[r²SCAN] BaCoAuP(100) surface [#129], d_slab = 7.6 Å: density of states within about 0.2 eV of the Fermi energy = 0.445 states/eV per atom, largest local magnetic moment (spin contribution) = 0.001 Bohr magnetons
[LDA] VB3(001) surface [#12], d_slab = 11.0 Å: density of states within about 0.2 eV of the Fermi energy = 0.482 states/eV per atom
[HSE] Sr3Rh2Cu [R-3c], neutral Rh interstitial, 24-atom cell, from the pure elements (remark: doubtful: it includes the strain energy of another functional's geometry): defect formation energy = 0.79 eV
[SevenNet-0 (machine-learned potential)] GdCoSi3 [#107], point defect Al(Si) (5-fold site), site fraction 1/15: substitution energy E_sub = 0.24 eV